Calculated properties

Formula; Space group; System; Theory; Remark; Result
CuUGe; P-6m2, no. 187; -; optPBE-vdW; -; computed energy band gap 0.0 eV
Ca5P8; C2/m, no. 12; -1% (001) biaxial strain; r2SCAN; -; cell volume per atom 22 Å3/atom
MnYC2; Cmcm, no. 63; ↑↓↑↓ spin order; HSE06; -; magnetic moment per atom 0.0 Bohr magnetons per atom
CrV2WN4; Cmmm, no. 65; -; PBEsol; -; magnetic moment per atom 0.2 Bohr magnetons per atom
NiCo4; Immm, no. 71; -0.8% (100) biaxial strain; r2SCAN; -; "density of states within about 0.2 eV of the Fermi energy 0.877 states/eV per atom; spin polarization around the Fermi energy -69.78 %; highest spin moment of any atom 1.908 μ_B"
Hg2GeTe4; I-4, no. 82; -; MACE-MPA-0 (machine-learned potential); -; "Hill-averaged shear modulus G_H 11.65 GPa; E_Hill 29.15 GPa; second-order elastic constant C11 29.84 GPa; second-order elastic constant C12 15.85 GPa; second-order elastic constant C13 14.16 GPa; second-order elastic constant C33 28.18 GPa"
Sr4In2N; I41/amd; -; SOGGA; doubtful: it includes the strain energy of another functional's geometry; E_f -0.5 eV atom⁻¹
Ga6MoNb; P4/mmm, no. 123; in the NbMoAl6 lattice; r2SCAN; -; "density of states within about 0.2 eV of the Fermi energy 0.165 states/eV per atom; spin polarization around the Fermi energy 48.95 %; Hill-averaged shear modulus G_H 86.67 GPa; E_Hill 215.9 GPa; second-order elastic constant C11 229.9 GPa; second-order elastic constant C12 121.2 GPa"